DFT results

Formula & Space group & Case & Functional & Result \\
\hline
Mg4SnSiO8 & F-43m & -1.5% biaxial strain in the (001) plane & rigid-ion Morse (force field) & strain energy per atom 2.818 meV atom⁻¹; mean in-plane normal stress in the tension-positive convention -2.889 GPa \\
YSc4N5 & Immm & +0.8% biaxial strain in the (001) plane & DFT (r2SCAN) & strain energy per atom 2.012 meV atom⁻¹; mean in-plane normal stress in the tension-positive convention 3.597 GPa \\
Cd$_{2}$ZnTe$_{3}$ & Imm2 & +0.75% uniaxial strain parallel to [001] & MACE-MPA-0 (machine-learned potential) & strain energy per atom 0.140 meV atom⁻¹; uniaxial stress (tension positive) 0.177 GPa \\
cubic aluminium phosphide & - & -1.2% isotropic strain within the (110) plane & GFN1-xTB (tight binding) & strain energy per atom 2.782 meV atom⁻¹; mean in-plane normal stress in the tension-positive convention -1.746 GPa \\